First-principles data

[HSE06] Ga₂AlBAs₄ (space group R3m), (112̄0) surface, 3.9 Å thick film: average nearest-neighbor distance = 2.240 angstrom, slab thickness between the outermost nuclei = 2.656 angstrom, minimum nearest-neighbour distance = 1.975 angstrom
[PBEsol] Np2Rh2In (space group P4/mbm), (100) surface, 7.5 Å film: average nearest-neighbor distance = 2.715 angstrom, slab thickness between the outermost nuclei = 5.947 angstrom, minimum nearest-neighbour distance = 2.675 angstrom
[r²SCAN] Mg-Rh-Au-Ag compound Mg₄RhAu₂Ag (space group R3̄m), (112̄0) surface, 6.8 Å thick film: average nearest-neighbor distance = 2.697 angstrom, slab thickness between the outermost nuclei = 4.875 angstrom, minimum nearest-neighbour distance = 2.604 angstrom
[r²SCAN] vanadium tin oxide (VSnO₂) (space group R3̄m), (112̄0) surface, 9.1 Å thick film: average nearest-neighbor distance = 1.999 angstrom, slab thickness between the outermost nuclei = 8.149 angstrom, minimum nearest-neighbour distance = 1.789 angstrom
[PBEsol] YRh₂B₂C, thin (100)-oriented layer, approximately 8 Å thick, with Pd on the outermost Rh sites: average nearest-neighbor distance = 1.865 angstrom, z_max − z_min of the atomic positions = 5.748 angstrom, substituent–host NN distance in the slab = 2.173 angstrom
[r²SCAN] B3N2P (space group I-4m2), (100) surface, 8.3 Å film: average nearest-neighbor distance = 1.603 angstrom, slab thickness between the outermost nuclei = 7.599 angstrom, minimum nearest-neighbour distance = 1.502 angstrom
[r²SCAN] chromium zinc carbide (Cr₂ZnC) (space group R3̄m), (112̄0) surface, 5.6 Å thick film: average nearest-neighbor distance = 2.097 angstrom, slab thickness between the outermost nuclei = 4.377 angstrom, minimum nearest-neighbour distance = 1.934 angstrom
[PBEsol] Ba2Au5Ga, (100) film, about 10 Å thick (on the ordered crystal's own axes), with Ag for the outermost Au: average nearest-neighbor distance = 2.752 angstrom, z_max − z_min of the atomic positions = 9.502 angstrom, substituent–host NN distance in the slab = 2.750 angstrom